DFT results

Crystal & Space group & Functional & Computed electronic band gap [eV] \\
\hline
Mg2CdTe3 & Cc, monoclinic & HSE06 & 2.7 \\
Tl2SnCl6 & Fm-3m, cubic & r2SCAN & 3.0 \\